First-principles data

* Bi3Te2Se2 (C2/m): r2SCAN+rVV10 mean atomic volume 34.3 Å3/atom
* InRuSbO6 (P42nm): r2SCAN shifted to the HSE06 gap static index of refraction (electronic only) 2.26, high-frequency dielectric constant 5.12, index of refraction at 589 nm 2.38, long-wavelength birefringence 0.178, birefringence value (Δn) at λ = 589 nm 0.213, photon energy hν at the 1 per micron onset of direct absorption 2.53 eV
* L21 NdCu2In: DFT-r2SCAN average QTAIM charge of Nd 1.35 e, average QTAIM charge of Cu -0.57 e, average QTAIM charge of In -0.22 e
* niggliite (PtSn): DFT-r2SCAN Pt 5d partial density of states at the Fermi level per eV per Pt atom 0.22, Sn 5s partial density of states at the Fermi level per eV per Sn atom 0.063, Sn 5p partial density of states at the Fermi level per eV per Sn atom 0.35
* Mg3In4Sn (C2/m): DFT-r2SCAN 5p-projected electron count per Sn site in the occupied bands 2.9, normalized first moment of the occupied Sn 5p projected density of states about EF -2.63 eV
* barium hafnium sulfide (P4/mbm): r2SCAN with spin–orbit coupling energy separation of the spin-split valence bands 0.00 meV, coefficient α of the SOC-induced valence-band spin splitting 0.00 eV Å, spin splitting ΔCB 0.00 meV, spin-splitting parameter α of the conduction band 0.00 eV Å
* Y5Ge2Sb (I4/mcm): DFT-r2SCAN net spin moment 0.24 Bohr magnetons per atom
* Mg2Ga4Al (I4/mmm): DFT-r2SCAN shear modulus μ 35.6 GPa, modulus of elasticity 90.2 GPa, Poisson's ratio 0.27, crystal density 4.50 g/cc, hydrostatic bulk modulus 64.2 GPa, AU 0.18
* IrSiS (P21): DFT-r2SCAN bulk modulus B0 177 GPa
* Ra(NH3)2(BH4)2 (Pnc2): DFT-HSE06 computed bandgap 6.89 eV
* RaThSb2 (R-3m): r2SCAN+rVV10 energy separation between the two highest valence bands 0.00 eV
* Na5FeCl8 (Cmmm): r2SCAN+U+rVV10 shifted to the HSE06 gap photon energy hν at the 1 per micron onset of direct absorption 3.43 eV, computed absorption threshold measured from the band-gap energy 0.19 eV, photon energy hν at the 10 per micron onset of direct absorption 3.53 eV, direct absorption coefficient at 589 nm 0.00 per μm, ideal solar cell efficiency for a 0.5 μm thick absorber with direct absorption only 1.8 %